| Formula | Symmetry | Functional | Remark | Result |
|---|---|---|---|---|
| orthorhombic ZnCu2GeSe2S2 | Fmm2 | r²SCAN with spin–orbit coupling | - | valence spin splitting 3 meV; valence spin splitting coefficient α 0.09 eV Å; conduction spin splitting 9 meV; conduction spin splitting coefficient α 0.55 eV Å |
| Ti2PdPt9 | P4/mmm | r2SCAN meta-GGA | - | unscreened plasma energy of free electrons 4.35 eV; least unscreened plasma energy over polarisations 3.13 eV; plasmonic quality −ε1/ε2 at 633 nm 0.08; sunlight absorbed by an opaque piece 33 %; daylight through a 10 nm film 11 %; width of hyperbolic range 0.00 eV |
| hexagonal Ir6YSi4 | P-6m2 | r2SCAN meta-GGA | - | elastic constant (C11) 423 GPa; elastic constant (C12) 171 GPa; elastic constant (C13) 189 GPa; elastic constant (C33) 395 GPa; elastic constant (C44) 113 GPa |
| orthorhombic Cu5Pd6Hf | Cmmm | r2SCAN meta-GGA | - | field gradient Vzz (Hf) 3.03 ×10²¹ V/m²; field gradient's asymmetry (Hf) 0.98; quadrupole coupling size (Hf) 247 MHz; highest NQR line (Hf) 47.6 MHz |
| rhombohedral PuLa3Cs3O8 | R-3m | r²SCAN+U | - | nearest neighbours (Pu–O) 2.27 Å; nearest neighbours (La–O) 2.43 Å; nearest neighbours (Cs–O) 3.16 Å |
| rhombohedral ReCoSr2O6 | R-3 | r²SCAN+U | - | reflectance (450 nm) 15 %; reflectance (550 nm) 21 %; reflectance (633 nm) 22 %; reflectance (650 nm) 21 % |
| orthorhombic Ni5Hf | Cmmm | r2SCAN meta-GGA | - | theoretical band gap 0.00 eV |
| tetragonal Cu4NiMg5 | P4/mmm | r2SCAN meta-GGA | - | electrons per atom (filled shells, Ni 3d) 9.1; band centre from the Fermi level (filled shells, Ni 3d) -1.64 eV; electrons per atom (filled shells, Cu 3d) 9.9; band centre from the Fermi level (filled shells, Cu 3d) -3.20 eV |
| orthorhombic Pt2IrMg | Cmmm | r2SCAN meta-GGA | - | electrons per atom (filled shells, Ir 5d) 8.0; band centre from the Fermi level (filled shells, Ir 5d) -3.06 eV; electrons per atom (filled shells, Pt 5d) 9.1; band centre from the Fermi level (filled shells, Pt 5d) -3.76 eV |
| KBiCdBr6 | P-31c | HSE06 hybrid DFT | - | theoretical band gap 4.39 eV |
| tetragonal PdCoCa2N | P4/mmm | r2SCAN meta-GGA | - | mean Bader basin volume (Ca) 13.1 Å³; mean Bader basin volume (Co) 17.2 Å³; mean Bader basin volume (Pd) 31.1 Å³; mean Bader basin volume (N) 13.7 Å³ |
| monoclinic Sn6AuSe3S2 | C2/m | r²SCAN+rVV10 | - | interband ε2 (3 eV) 17; interband ε2 (5 eV) 5.3 |
| monoclinic PdNdKO3 | C2/m | r2SCAN meta-GGA | - | mean electron effective mass 0.53 electron masses |
| Na3TcCl7 | Cm | r²SCAN+rVV10 | - | theoretical band gap 2.12 eV |
| L21 SnZrNi2 | - | r2SCAN meta-GGA | - | states at the Fermi level 0.51 per eV per atom |
| rhombohedral YRb2Te3O12 | R-3m | r2SCAN meta-GGA | - | formation energy -1.60 eV per atom |
| trigonal OsAlSrO6 | P312 | r2SCAN meta-GGA | - | mean Bader basin volume (Sr) 17.6 Å³; mean Bader basin volume (Al) 3.1 Å³; mean Bader basin volume (Os) 9.5 Å³; mean Bader basin volume (O) 14.6 Å³ |
| tetragonal RhFeSe2 | P-4m2 | r²SCAN+rVV10 | - | mean Bader charge (Fe) 0.85 e; mean Bader charge (Rh) -0.08 e; mean Bader charge (Se) -0.38 e |
| LaPd3Ge2 | P63/mmc | r2SCAN meta-GGA | - | states at the Fermi level 0.43 per eV per atom |
| tetragonal Rb3SiH7 | P4/mbm | r²SCAN shifted to the HSE06 gap | - | refractive index at long wavelengths 1.72; electronic permittivity 2.94; refractive index at 589 nm 1.76; birefringence at long wavelengths 0.018; birefringence at 589 nm 0.020; Abbe number 25 |
| rhombohedral UCe3O8 | R-3m | r²SCAN+U | - | mean Bader basin volume (Ce) 15.5 Å³; mean Bader basin volume (U) 14.6 Å³; mean Bader basin volume (O) 12.7 Å³ |
| rhombohedral PuPm3Cs3S8 | R-3m | r²SCAN+rVV10 | 4f levels left out | energy above hull 16 meV/atom; density 4.62 g/cm³; net moment without 4f moments 0.00 μB per formula unit |
| Ag3F | Pmm2 | r2SCAN meta-GGA | - | theoretical band gap 0.00 eV |
| La3Pd4Al4 | I-43m | r2SCAN meta-GGA | - | mean Bader charge (La) 1.46 e; mean Bader charge (Pd) -2.46 e; mean Bader charge (Al) 1.36 e |
| Hf2Pd3Pt | P4mm | r2SCAN meta-GGA | - | elastic constant (C11) 211 GPa; elastic constant (C12) 190 GPa; elastic constant (C13) 136 GPa; elastic constant (C33) 272 GPa; elastic constant (C44) 67.0 GPa; elastic constant (C66) 105 GPa |
| monoclinic NiMgF5 | C2/c | r²SCAN+U shifted to the HSE06 gap | - | refractive index at 589 nm (along c) 1.50; refractive index at 589 nm (perpendicular to the bc plane) 1.65; refractive index at 589 nm (along b) 1.67 |
| trigonal CuAcAsH | P3m1 | r²SCAN shifted to the HSE06 gap | - | refractive index at 589 nm (across c) 4.56; refractive index at 589 nm (along c) 5.40 |
| tetragonal CdBaSbF | P4/nmm | r²SCAN+rVV10 | - | mean Bader charge (Ba) 1.55 e; mean Bader charge (Cd) 0.29 e; mean Bader charge (Sb) -0.97 e; mean Bader charge (F) -0.87 e |
| Sc6Fe2Sn | Immm | r²SCAN with spin–orbit coupling | - | spin magnetisation 0.09 T |
| monoclinic CdNa2Ge2S6 | Cc | r2SCAN meta-GGA | - | bulk over shear modulus 2.01; longitudinal sound speed 3.74 km/s; transverse sound speed 2.05 km/s; mean sound speed 2.28 km/s; Debye temperature 234 K; minimum lattice thermal conductivity 0.52 W/(m K) |
| tetragonal Tl2SeBr4Cl2 | I4/mmm | r²SCAN+rVV10 | - | formation energy -0.66 eV per atom |
| monoclinic InRh6Ti5 | P2/m | r2SCAN meta-GGA | - | resistivity times mean free path along worst axis 41.1 ×10⁻¹⁶ Ω m² |